DFT results

MS-B86bl run on Co5 Mo3 in P4/mmm (remark: not the ground state; doubtful) finished: DOS within ~0.2 eV of EF = 0.591 states/eV per atom
HSE06 run on Cd1 Ni2 Sc1 in Fm-3m finished: DOS within ~0.2 eV of EF = 0.493 states/eV per atom, mean Fermi velocity ⟨vF⟩ = 6.842 10⁵ m/s